Computed values

r2SCAN+rVV10 run on a free-standing (110) film of 8 cation layers cut from monoclinic (P21/c) ZrO2, with 1 NH3 taken up on each face per 39 Å² cell (remark: not checked against measurements) finished: surface relaxation of the metal-layer spacing d_1,2 compared with the bulk crystal (first layer outermost, mean of both surfaces) = -15.9 %, surface relaxation of the metal-layer spacing d_2,3 compared with the bulk crystal (first layer outermost, mean of both surfaces) = 7.2 %, surface relaxation of the metal-layer spacing d_3,4 compared with the bulk crystal (first layer outermost, mean of both surfaces) = -5.2 %, surface relaxation of the metal-layer spacing d_4,5 compared with the bulk crystal (first layer outermost, mean of both surfaces) = 3.1 %
r2SCAN+rVV10 run on free-standing (101) slab of polar orthorhombic (Pca21) Hf₀.₅Zr₀.₅O₂ with 8 cation layers, polar axis c, Hf and Zr in alternate planes, at -3% biaxial strain, bare, faces named by its polarization as cut (remark: this method missed its lab check; the film left that phase as it relaxed, and what it became depends on the search) finished: cation layer 1–2 spacing change vs. bulk (layer 1 at the positive polar face) = -7.4 %, cation layer 2–3 spacing change vs. bulk (layer 1 at the positive polar face) = 7.8 %, cation layer 3–4 spacing change vs. bulk (layer 1 at the positive polar face) = 8.0 %, cation layer 4–5 spacing change vs. bulk (layer 1 at the positive polar face) = 5.1 %, cation layer 5–6 spacing change vs. bulk (layer 1 at the positive polar face) = 9.0 %, cation layer 6–7 spacing change vs. bulk (layer 1 at the positive polar face) = 7.3 %
r2SCAN+rVV10 run on free-standing (011) slab of polar orthorhombic (Pca21) HfO₂ with 8 cation layers, polar axis c, 1×2 cell, with 3 × (F⁻ added on the positive face and O replaced by F on the negative face) per 74 Å² cell (remark: not checked against measurements; it may have no barrier to the lower form; only metastable) finished: cation layer 1–2 spacing change vs. bulk (layer 1 at the positive polar face) = -18.9 %, cation layer 2–3 spacing change vs. bulk (layer 1 at the positive polar face) = 5.9 %, cation layer 3–4 spacing change vs. bulk (layer 1 at the positive polar face) = -4.1 %, cation layer 4–5 spacing change vs. bulk (layer 1 at the positive polar face) = -0.8 %, cation layer 5–6 spacing change vs. bulk (layer 1 at the positive polar face) = -0.2 %, cation layer 6–7 spacing change vs. bulk (layer 1 at the positive polar face) = 1.8 %
r2SCAN+rVV10 run on a free-standing (001) film of 6 cation layers cut from anatase (I41/amd) TiO2, 2×2 cell, with 3 HCl taken up on each face per 57 Å² cell (remark: not checked against measurements; sensitive to the arrangement of H) finished: relaxation of the metal-layer spacing d_1,2 compared with the bulk crystal (first layer on the side with the higher vacuum energy level) = -0.6 %, relaxation of the metal-layer spacing d_2,3 compared with the bulk crystal (first layer on the side with the higher vacuum energy level) = 0.0 %, relaxation of the metal-layer spacing d_3,4 compared with the bulk crystal (first layer on the side with the higher vacuum energy level) = 0.0 %, relaxation of the metal-layer spacing d_4,5 compared with the bulk crystal (first layer on the side with the higher vacuum energy level) = -0.1 %, relaxation of the metal-layer spacing d_5,6 compared with the bulk crystal (first layer on the side with the higher vacuum energy level) = -0.9 %